First-principles data

crystal & symmetry & case & method & unit cell dimension a [Å] & c-axis length [Å] & average distance from the dopant site to its 4 nearest neighbors [Å] & change in average atomic volume [%] \\
\hline
stannite Cu2CdSnS4 & I-42m & titanium substituting for tin, 1 in every 4 substituted & HSE & 5.601 & 10.84 & 2.285 & -1.300 \\